{"compound": "AuAgIn", "space_group": "R3m", "system": "(11-20) surface, 6.2 Å film", "method": "r²SCAN", "work function [eV]": 4.39}
{"compound": "Mg2Sn2As3", "space_group": "R3m, rhombohedral", "method": "PBEsol", "density of states within about 0.2 eV of the Fermi level [states/eV per atom]": 0.314}
{"compound": "Fe3CoF8", "space_group": "Cmmm", "system": "neutral H interstitial, 24-atom cell, from the pure elements", "method": "PBEsol", "formation energy [eV]": 1.51}
{"compound": "ScGa2PO7", "space_group": "Cm, monoclinic", "method": "SevenNet-0 (machine-learned potential)", "formation energy [eV per atom]": -2.41}
{"compound": "La4N2Se3", "space_group": "Pnnm", "method": "r2SCAN+SOC", "remark": "doubtful: it includes the strain energy of another functional's geometry", "formation energy [eV per atom]": -2.12}
{"compound": "rhombohedral indium oxide", "system": "(0001)-oriented surface, 4.9 Å thick film", "method": "HSE06@PBE", "electron affinity [eV]": 4.28, "expt.": "In2O3 (Ia-3): electron affinity = 4.5 eV"}
{"compound": "silica", "space_group": "P6222, hexagonal", "method": "PBE", "remark": "doubtful: it includes the strain energy of another functional's geometry", "formation energy [eV per atom]": -2.68, "expt.": "SiO2 (low quartz (α-quartz), P3121): formation enthalpy = -910.9 kJ/mol (298 K)"}
{"compound": "Hf3Ru3BiP2", "space_group": "P-6, hexagonal", "method": "PBE", "volume [Å³ per atom]": 16.9}